Compound & System & Functional & Remark & Shortest Mn-Co distance from the solute [angstrom] & Shortest Mn-Si distance from the solute [angstrom] & Shortest Mn-Ti distance from the solute [angstrom] & Mn solute charge from Bader analysis [e] & Hirshfeld magnetic moment on the Mn solute atom [μB] & V$_{Vor}$(Mn solute) [Å³] \\
\hline
Mn substituting for Si at the coincidence interface of B20 CoSi(001) with Ti-terminated TiN(111) & most stable site, one solute atom per 1.15 nm², matched at 6:15 surface cells, rotated by 0°, TiN strained by 1.5% and -2.4% & r2SCAN & an idealized interface, with no sites tried inside the TiN; r2SCAN probably overstates its magnetism; the host has moments that may be an artifact; the interface was relaxed in a higher electronic state & 2.41 & 2.48 & 2.85 & 0.45 & 3.38 & 13.1 \\